Q: What does HSE06 give for Ag2 In3 La3 Rh1 in P31m, trigonal?
A: The density of states within about 0.4 eV of the Fermi energy is 0.738 states/eV per atom.

Task: estimate the PBEsol result for Cd incorporated on the Fe sublattice in tetragonal Fe2B (1/16 substitution).
Answer: density of states within about 0.4 eV of the Fermi energy 0.843 states/eV per atom, spin polarization near E_F -15.12 %, total spin moment per cell 25.08 μ_B and largest local spin magnetic moment μ_spin 1.920 μ_B

Q: What does r2SCAN+D3(BJ)+SOC give for Si incorporated on the As sublattice in rock salt InAs in Fm-3m, cubic (1/16 substitution)?
A: The density of states within about 0.4 eV of the Fermi energy is 0.506 states/eV per atom.

Task: estimate the rVV10 result for P substituting for Se (site 2 of 6) in HfPt3Se6Te2 in P3m1 (1 in 18).
Answer: density of states within about 0.4 eV of the Fermi energy 0.347 states/eV per atom

Q: What does vdW-DF-C09 give for Fe1 In1 Mn7 Nb3 in P3m1, trigonal?
A: The density of states within about 0.4 eV of the Fermi energy is 1.249 states/eV per atom.

Task: estimate the PBEsol result for a neutral Hf-on-Al antisite (next to 8 Al and 4 Hf) in HfCr2Al5 in C2/m (32-atom cell).
Answer: density of states within about 0.4 eV of the Fermi energy 0.676 states/eV per atom

Task: estimate the optPBE-vdW result for Ni2 Ta1 in Fmmm, orthorhombic.
Answer: density of states within about 0.4 eV of the Fermi energy 0.508 states/eV per atom

Q: What does EV93 give for a neutral Se vacancy (site 2 of 5) in Hf1 Pt3 Se5 Te3 in P3m1, trigonal (36-atom supercell)?
A: The density of states within about 0.4 eV of the Fermi energy is 0.331 states/eV per atom.

Task: estimate the optPBE-vdW result for LaCuO3 in R-3c.
Answer: density of states within about 0.4 eV of the Fermi energy 0.256 states/eV per atom

Task: estimate the r2SCAN+rVV10 result for Se2 Ta1 Te2 W1 in P3m1, trigonal.
Answer: density of states within about 0.4 eV of the Fermi energy 0.391 states/eV per atom

Q: What does HSE06 give for Be incorporated on the Mn sublattice in Heusler MnFe2Si (1/8 substitution) (remark: doubtful: the cell isn't fully relaxed)?
A: The density of states within about 0.4 eV of the Fermi energy is 0.389 states/eV per atom, the spin polarization near E_F is -52.64 %, the total spin moment per cell is 64.52 μ_B and the largest local spin magnetic moment μ_spin is 3.748 μ_B.

Q: What does r2SCAN+SOC give for Hf incorporated on the Zr sublattice in Ag1 Pd1 Zr1 in P4/nmm, tetragonal (1/8 substitution)?
A: The density of states within about 0.4 eV of the Fermi energy is 0.596 states/eV per atom.

Q: What does r²SCAN give for La1 Ni3 Zn2 in Cmcm, orthorhombic?
A: The density of states within about 0.4 eV of the Fermi energy is 0.702 states/eV per atom.

Q: What does PBEsol give for Al15 Fe9 O32 in C2/m, monoclinic (remark: not the ground state)?
A: The density of states within about 0.4 eV of the Fermi energy is 0.434 states/eV per atom, the spin polarization near E_F is -96.92 % and the largest local spin magnetic moment μ_spin is 3.547 μ_B.

Q: What does MVS give for a neutral N vacancy in Bi1 N2 Sn1 Ti4 in P-6m2, hexagonal (32-atom supercell)?
A: The density of states within about 0.4 eV of the Fermi energy is 0.639 states/eV per atom.

Q: What does r²SCAN give for a neutral Fe vacancy (site 1 of 5) in Al1 Fe14 Si1 in P4/mmm, tetragonal (32-atom supercell)?
A: The density of states within about 0.4 eV of the Fermi energy is 0.577 states/eV per atom, the spin polarization near E_F is -36.96 %, the total spin moment per cell is 68.86 μ_B and the largest local spin magnetic moment μ_spin is 2.808 μ_B.